N_O defect in a-In-Ga-O (In/Ga = 3/1), where the host O had bonds of 1.93 Å to Ga and 2.14, 2.16 and 2.27 Å to In, Fermi level at the bottom of the conduction band, with respect to 1/2 N2 and 1/2 O2
functional: HSE06 (relaxed in HSE06)
remark: a learned potential made the glass; not checked against measurements, and a related check on crystals missed; one site in one model
formation energy (charge +1): 4.94 eV
formation energy (charge 0): 4.73 eV
formation energy (charge -1): 3.65 eV

SiN adsorbed on the Si-terminated (112) surface of tetragonal MoSi2
functional: RPBE//rev-vdW-DF2
remark: the same calculation in rev-vdW-DF2 missed its lab check; the surface itself rearranges
formation energy (against NH3(g), SiH4(g) and H2(g)): 0.34 eV

SiCl(ads) on NiSi2(111) with Si termination
functional: optB88-vdW//rev-vdW-DF2
remark: the same calculation in rev-vdW-DF2 missed its lab check
formation energy (against SiH4(g), HCl(g) and H2(g)): -0.86 eV

N on O's site in amorphous Ga-Zn oxide (Ga:Zn = 1:2), at an O site originally bonded to Ga at 1.83 Å, Ga at 1.85 Å, Zn at 1.99 Å, Fermi level at the conduction band minimum, against ½N2 and ½O2
functional: DD-PBE0
remark: a learned potential made the glass; not checked against measurements, and a related check on crystals missed; a single hole may be bound too weakly; one site in one model
formation energy (charge 0): 4.80 eV

TiF2 adsorbed on the silicon-terminated (021) face of the C49 polymorph of TiSi2 (a axis shortest, b axis longest)
functional: rev-vdW-DF2
remark: this method missed its lab check; the surface itself rearranges
formation energy (against Ti(s), HF(g) and H2(g)): -4.01 eV

C(CH2CH3)(SiCl)CHCHCHCH ring adsorbed on Ni/Si-terminated NiSi(111)
functional: RPBE//rev-vdW-DF2
remark: the same calculation in rev-vdW-DF2 missed its lab check; the surface itself rearranges; some starts fell apart, so it may be short-lived
formation energy (against CH4(g), SiH4(g), HCl(g) and H2(g)): 6.80 eV

MoH2 adsorbed on Mo/N-terminated β-Mo2N(001)
functional: RPBE//rev-vdW-DF2
remark: the same calculation in rev-vdW-DF2 missed its lab check
formation energy (against Mo(s) and H2(g)): 0.70 eV

a Si vacancy near the interface of SiO2 on Si(001) under 1.5% biaxial compression, 7.7 Å into the Si from interface 1, at a site bonded to 4 Si, Fermi level at the VBM of Si, against Si
functional: HSE06
remark: one site in one model; not checked against measurements
formation energy (charge +2): 4.10 eV
formation energy (charge +1): 3.79 eV
formation energy (charge 0): 3.75 eV
formation energy (charge -1): 4.34 eV
formation energy (charge -2): 5.15 eV